Calculated properties

| crystal | system | theory | remark | result |
|---|---|---|---|---|
| amorphous HfO2 with 6.7 OH per nm² | reaction O-H* + Hf(MeCp)2Me2 → O-Hf(MeCp)Me2* + MeCpH (Hf(MeCp)2Me2 = dimethylbis(methylcyclopentadienyl)hafnium) at a full inhibitor layer of acetylacetone (enol) (bound by Hacac + OH* → C5H7O2* + H2O; 3.3 per nm²), less one molecule per cell,, 1.19 nm² cell | ωB97M-V//r2SCAN+rVV10 | not checked against measurements; from a constrained structure, not a true saddle; one patch of a glass that a learned potential made | apparent barrier (transition state vs. separated reactants) 3.31 eV; activation barrier relative to the adsorbed state 4.13 eV; ΔE‡ shift of the TS level by the inhibitor (inhibited − uninhibited, best site on each) 3.22 eV |
| bare W(110) surface | reaction [C6H12BO2]* + Hf(NMe2)4 → NMe2* + [C6H12BO2]Hf(NMe2)3* (Hf(NMe2)4 = tetrakis(dimethylamido)hafnium) at a full inhibitor layer of pinacolborane (bound by HBpin → BC6H12O2* + ½ H2; 2.7 per nm²), 1.48 nm² supercell | rev-vdW-DF2//r2SCAN+rVV10 | not checked against measurements; from a constrained structure, not a true saddle | apparent barrier (transition state vs. separated reactants) 4.26 eV; activation barrier relative to the adsorbed state 4.92 eV |
| 0.25 ML O(hcp)/Ru(0001) in the (2×2) phase | reaction HfCp(NMe2)3 → C11H22HfN3* + H* (by C-H scission, on the surface's metal atoms; HfCp(NMe2)3 = (cyclopentadienyl)tris(dimethylamido)hafnium), 1.01 nm² supercell | r2SCAN+rVV10 | this method missed its lab check on barriers; crowded by its periodic images | apparent barrier (transition state vs. separated reactants) -2.08 eV |
| bare Cu(111) surface | reaction Ru(acac)3 → Ru(acac)2* + acac* (Ru(acac)3 = tris(acetylacetonato)ruthenium), 1.48 nm² supercell | rev-vdW-DF2//r2SCAN+rVV10 | r2SCAN+rVV10 missed its lab check on barriers; the saddle may be that of another motion | apparent barrier (transition state vs. separated reactants) -0.09 eV |
| bare TiN(100) surface | reaction Ru(tmm)(CO)3 → Ru(tmm)(CO)2* + CO* (Ru(tmm)(CO)3 = tricarbonyl(trimethylenemethane)ruthenium) at a full inhibitor layer of imidazole (bound by imidazole → C3H3N2* + ½ H2; 3.9 per nm²), less one molecule per cell,, 1.78 nm² supercell | optB88-vdW//r2SCAN+rVV10 | not checked against measurements; from a constrained structure, not a true saddle; the inhibitors move aside, over an unknown barrier; the top may be a constrained point on the way into the layer | apparent barrier (transition state vs. separated reactants) -0.39 eV; ΔE‡ shift of the TS level by the inhibitor (inhibited − uninhibited, best site on each) 0.18 eV |